Computed values

crystal; space group; system; method; remark; result
Sn5Si2C; P3m1; -; optB86b-vdW; -; DOS within ~0.2 eV of E_F 0.264 states/eV per atom
Mg2LaAg; F-43m; -; HSE06; -; theoretical band-gap energy 0.00 eV
Hf3ZrN; Pm-3m; -; SCAN; -; enthalpy of formation -0.79 eV per atom
reidite (zirconium silicate); I41/a; under biaxial strain of +2.4% in the (001) plane; PBEsol; -; "total energy per atom referenced to zero strain 16.36 meV atom⁻¹; half-trace of the in-plane stress tensor (compression negative) 10.81 GPa"
Ba3Au2Zn2As4; P-3m1; -; revPBE0; -; theoretical band-gap energy 0.54 eV
ZrIrPtZn; I-4m2; -; HSE06; -; minimum optical phonon frequency ω_min at the Γ point (imaginary modes negative) 124.1 cm^-1
Rb2CdO2; I4/mmm; -; PBEsol; -; enthalpy of formation -1.11 eV per atom
Rb2WOCl5; I4mm; -; PET-OMat-S (machine-learned potential); -; cell volume per atom 29.7 Å³ per atom
AgSn; P4/nmm; -; HSE03+SOC; -; DOS within ~0.2 eV of E_F 0.343 states/eV per atom
CaBi2ZrO6; R3; at 1.5 GPa; HSE06; -; theoretical band-gap energy 4.30 eV
Rh3Pt; Pm-3m; -; SCAN; -; cell volume per atom 13.8 Å³ per atom
In2Al5As7; I-4m2; -; r2SCAN+D4; doubtful: it includes the strain energy of another functional's geometry; enthalpy of formation -0.53 eV per atom
L12 TiPd3; Pm-3m; +1.5% strain applied along the [111] axis; OFR2; doubtful: the average over energy may be far from the value at the Fermi level itself, and can even change the other way; "DOS within ~0.2 eV of E_F 0.502 states/eV per atom; mean carrier speed at the Fermi energy 2.209 10⁵ m/s"
Ru2CoAl4; R-3m; -1% strain applied along the [11-20] axis; HSE06; -; cell volume per atom 13.9 Å³ per atom
Cd2Hg2SeS2Te; Pm; -; SG4; -; cell volume per atom 28.1 Å³ per atom
Pb3C2Ge; Imm2; -; MACE-MPA-0 (machine-learned potential); -; minimum optical phonon frequency ω_min at the Γ point (imaginary modes negative) 48.55 cm^-1